m-hafnium dioxide, complex of a W dopant on a Hf site and a vacant Hf site, charge -3, spin 1/2, about C1 symmetry, nucleus: Hf with 7 O at 2.04 to 2.23 Å, 3.44 Å from the atom with the most spin by HSE06 hybrid DFT (remark: hardly checked against measurements for such a metal; the isotropic part lacks core polarization) => ¹⁷⁷Hf Fermi contact hyperfine interaction 13.5 MHz, axial part (A∥ − A_iso)/2 of the ¹⁷⁷Hf hyperfine tensor 0.41 MHz
HfZrO4 (Pc), Ta on Hf's site next to interstitial O, polar orthorhombic phase, Hf and Zr in alternate (001) planes, charge -2, spin 1/2, about C1 symmetry, nucleus: Hf with 8 O at 2.10 to 2.59 Å, 3.32 Å from the atom with the most spin by HSE06 hybrid DFT (remark: hardly checked against measurements for such a metal; the isotropic part lacks core polarization) => ¹⁷⁷Hf Fermi contact hyperfine interaction -6.72 MHz, axial part (A∥ − A_iso)/2 of the ¹⁷⁷Hf hyperfine tensor 0.97 MHz